Computed values

compound; system; method; remark; Gibbs energy barrier at 25 °C (largest rise from the reactants or any minimum reached first) [kJ/mol]; log10 of the Eyring rate per bond in s⁻¹ (25 °C, 1 mol/L of preassociated etchant)
aqueous cleavage of the Si-O bond of Si(OH)3-OAs(OH)2 (a cluster model of arsenic-doped oxide) by HF with HCl; explicit solvation by 3 extra waters, 1 molar etchant in preassociated form, associative channel; ωB97M-V/C-PCM//B3LYP-D4; this method missed its lab check; 40.2; 5.7